DFT results

When Fe2TmSi2(100) (I4/mmm) (t_film = 3.9 Å) is calculated with DFT-r2SCAN, the net magnetization is 1.22 Bohr magnetons per atom.
When a slab cut parallel to the (100) plane of NiScC2 (thickness ≈ 8 Å, Cu substituted for the outermost Ni) is calculated with DFT-HSE06, the net magnetization is 0.04 Bohr magnetons per atom.
When VLaOSe2 (C2/m) is calculated with DFT-r2SCAN, the net magnetization is 0.40 Bohr magnetons per atom.
We ran BEEF-vdW on Au3Ni4(100) (I4/mmm) (t_film = 5.5 Å) and found that its net magnetization is 0.37 Bohr magnetons per atom.
When the (100) surface of CoPd2 (C2/m) (4.8 Å film) is calculated with DFT-r2SCAN, the net magnetization is 0.93 Bohr magnetons per atom.
When CsCrSe2 (R-3m) is calculated with DFT-PBEsol, the net magnetization is 0.75 Bohr magnetons per atom.
When the (100) surface of ScMnGe (P4/nmm) (9.5 Å film) is calculated with DFT (LDA), the net magnetization is 0.64 Bohr magnetons per atom.
We ran HISS on fluorite neptunium dioxide(110) (t_film = 9.4 Å) and found that its net magnetization is 1.00 Bohr magnetons per atom.
We ran BEEF-vdW on the (11-20) surface of LiMnIrO6 (P312) (10.0 Å film) and found that its net magnetization is 0.32 Bohr magnetons per atom.
When the (311) surface of L12 CrPt3 (Pm-3m) (4.7 Å film) is calculated with DFT-HSE06, the net magnetization is 0.77 Bohr magnetons per atom.
We ran vdW-DF2 on the (110) surface of Nb2Co3Cu (Ama2) (8.5 Å film) and found that its net magnetization is 0.38 Bohr magnetons per atom.
We ran LDA+U on Ba3HfTiMnO9 (P3m1) and found that its net magnetization is 0.20 Bohr magnetons per atom.
When manganese gallate(110) (C2/m) (t_film = 14.3 Å) is calculated with DFT (LDA) (remark: not the ground state), the net magnetization is 0.71 Bohr magnetons per atom.
When GdKTe4 (P4/nbm) is calculated with DFT-HSE06, the net magnetization is 1.17 Bohr magnetons per atom.
When triiron silicide(0001) (P6_3/mmc) (t_film = 4.1 Å) is calculated with DFT-HSE06, the net magnetization is 2.13 Bohr magnetons per atom.
We ran DFT-HSE06 on AlCo2Mo(110) (Fm-3m) (t_film = 10.3 Å) and found that its net magnetization is 0.73 Bohr magnetons per atom.
We ran optB86b-vdW on CuCeOS (P4/nmm) and found that its net magnetization is 0.24 Bohr magnetons per atom.
We ran rMS-RPBEl on Co3Sc4Ge (P4/mmm) and found that its net magnetization is 0.19 Bohr magnetons per atom.
When a slab cut parallel to the (100) plane of Ni2Pt4Co3 (~8 Å thick, indexed on the ordered crystal's axes, outermost Pt replaced by Cu) is calculated with DFT-r2SCAN, the net magnetization is 0.97 Bohr magnetons per atom.
We ran DFT-HSE06 on SnVO4(110) (I4_1md) (t_film = 6.9 Å) and found that its net magnetization is 0.17 Bohr magnetons per atom.
We ran PBEsol+U on dicalcium manganate(010) (Pbam) (t_film = 9.2 Å) and found that its net magnetization is 0.43 Bohr magnetons per atom.
When TlRuF6 (R-3m) is calculated with DFT-PBEsol, the net magnetization is 0.38 Bohr magnetons per atom.
We ran HISS on Co3Fe5(100) (I4/mmm) (t_film = 4.0 Å) (remark: doubtful: the cells may be in different spin or electronic states, so their differences needn't come from the stated change) and found that its net magnetization is 2.63 Bohr magnetons per atom.
When CoUP2 (P4/nmm) is calculated with optB86b-vdW, the net magnetization is 0.30 Bohr magnetons per atom.
We ran DFT-HSE06 on Al2Au2U(110) (Cmme) (t_film = 4.3 Å) (remark: not the ground state) and found that its net magnetization is 0.69 Bohr magnetons per atom.
When IrCs2FCl5(100) (I4mm) (t_film = 10.7 Å) is calculated with DFT-r2SCAN, the net magnetization is 0.11 Bohr magnetons per atom.
When TlFe2Se2 (I4/mmm) is calculated with HSE12s, the net magnetization is 1.40 Bohr magnetons per atom.
We ran MS0 on NiRh4(001) (Immm) (t_film = 6.6 Å) (remark: doubtful) and found that its net magnetization is 0.68 Bohr magnetons per atom.
We ran DFT-PBEsol on the (101) surface of CaMnSb2 (P4/nmm) (11.9 Å film) (remark: not the ground state) and found that its net magnetization is 0.64 Bohr magnetons per atom.
We ran HISS on the (100) surface of Fe3N2 (Pnma) (8.5 Å film) and found that its net magnetization is 1.58 Bohr magnetons per atom.
When the (110) surface of quaternary Heusler MnRhCoSn (F-43m) (4.3 Å film) is calculated with DFT-r2SCAN, the net magnetization is 1.48 Bohr magnetons per atom.
We ran DFT-PBEsol on NiPd3(100) (I4/mmm) (t_film = 5.7 Å) and found that its net magnetization is 0.47 Bohr magnetons per atom.